Computed values

DFT-PBE run on CdZnSnGeO₆ (R3) finished: elastic constant C44 = 22.21 GPa, largest normal-mode wavenumber at the simulation cell's Brillouin-zone center = 622.0 cm⁻¹, ν (Hill average) = 0.295, longitudinal sound speed in the polycrystalline material = 4.783 km/s, speed of sound (shear waves, polycrystal) = 2.578 km/s, Debye characteristic temperature from elastic data = 367.4 K
CHGNet 0.3.0+D3(BJ) (machine-learned potential) run on 2H-PbI₂ (remark: doubtful: it relaxed to a cell whose proportions differ from the given one's by over 8%) finished: lowest optical phonon frequency at Γ (imaginary shown as negative) = 40.02 cm⁻¹
DFT-PBE run on Al2NP (P3m1), neutral Al-on-P antisite, 36-atom cell finished: average displacement of first-nearest-neighbor atoms away from the defect site = 0.030 angstrom, largest displacement of a host atom = 0.455 angstrom
rev-vdW-DF2 run on GeSb₂SeTe₃ (R3m) finished: formation energy from the elements = -0.14 eV atom⁻¹
PW91 run on alpha-GeTe (R3m), (11-20) surface, 4.2 Å film finished: VBM depth below vacuum = 4.69 eV
PET-OMat-S (machine-learned potential) run on trigonal Se, Sb on a lattice site, sublattice concentration 1/27 (remark: doubtful: it includes the strain energy of another functional's geometry) finished: energy of substitution = -0.26 eV
PBE0@PBE run on BiSb₃Se₃Te₃ (Cm) (remark: doubtful) finished: computed maximum bandgap in the neighbourhood of the Fermi energy = 0.321 eV, computed HOMO-LUMO gap = 0.321 eV
DFT (LDA) run on TaAsBr (R3m) (remark: doubtful: it includes the strain energy of another functional's geometry) finished: formation energy from the elements = -0.53 eV atom⁻¹
optB88-vdW run on Pb₅CdTe₆ (P1̄), neutral Te-on-Pb antisite (site 2 of 3), 24-atom cell, chemical potentials of the pure elements (remark: doubtful: it includes the strain energy of another functional's geometry) finished: formation energy E_f = 1.33 eV
DFT-PBE run on SnGe (P6̄m2) finished: average volume per atom = 29.9 Å3/atom
HSE06+D3(BJ) run on InGaAl₂P₄(112̄0) surface (R3m), slab thickness = 9.8 Å finished: computed band-gap energy = 1.68 eV
DFT (r2SCAN) run on HfTa₂Ge₆ (C222) finished: formation energy from the elements = -0.29 eV atom⁻¹
DFT (r2SCAN) run on rutile TiO₂(001) surface, slab thickness = 8.8 Å finished: surface energy γ = 1.34 J m-2; vs experimental value: TiO2 (rutile, P42/mnm): mean surface energy = 2.2 J/m² (calorimetry)
WC run on 3C-AlN finished: computed band-gap energy = 3.22 eV; vs experimental value: band gap = 5.34 eV (zinc blende, indirect)
DFT-PBEsol run on Al₄As₃Sb (Pmm2), Bi substitutional on Sb, sublattice concentration 1/4 finished: energy of substitution = 0.55 eV
DFT-PBE run on Zr₂PbSiO₈ (I4̄m2) finished: computed band-gap energy = 2.27 eV